Simulation summary

Task: estimate the r2SCAN+rVV10 result for an O atom (in O4Ru; bonded to Ru, and to C of the surface) of reacted RuO4 (turned into CH3O4Ru (with CH3 from the slab, on Si)) on trimethylsilylated α-cristobalite SiO₂(101) (2.4 OSiMe3/nm², 2.4 OH/nm²) (surface coverage 0.61 nm⁻²) (remark: one of several forms of this termination; other products may be lower).
Answer: bond length O-Ru 1.87 Å, bond length O-C (to the surface) 1.42 Å and height above the adsorbate-free surface's top heavy atom -1.4 Å

Q: What does r2SCAN+rVV10 give for an O atom (in O3Ru; bonded to Ru, and to Rh of the surface; one of 2 alike) of reacted RuO4 (split into O3Ru (on Rh) and O (on Rh)) on pristine Rh(111) (surface coverage 1.01 nm⁻²) (remark: other products may be lower)?
A: The bond length O-Ru is 1.80 Å, the bond length O-Rh (to the surface) is 1.97 Å and the height above the adsorbate-free surface's top heavy atom is 2.1 Å.

Task: estimate the r2SCAN+rVV10 result for a surface O atom (bonded to Ru, and to Si of the adsorbate; 0.8 Å above the adsorbate-free surface's top heavy atom) beside reacted SiH2I2 (split into HISi (on O and Ru), H (on Ru) and I (on Ru)) on Ru(0001) surface with a 1/4 ML p(2×2) oxygen adlayer in hcp hollow sites (surface coverage 0.99 nm⁻²) (remark: other products may be lower).
Answer: bond length O-Ru 2.05 Å and bond length O-Si (to the adsorbate) 1.62 Å

Q: What does r2SCAN+rVV10 give for an O atom (in O3Ru; bonded to Ru, and to Ti of the surface; one of 3 alike) of the adsorbed product of the step RuO4 → RuO3* + O* on bare, unpassivated (100) TiN (surface coverage 0.86 nm⁻²) (remark: may be in another magnetic state; the product may have lower forms)?
A: The bond length O-Ru is 1.99 Å, the bond length O-Ti (to the surface) is 1.77 Å and the height above the adsorbate-free surface's top heavy atom is 2.1 Å.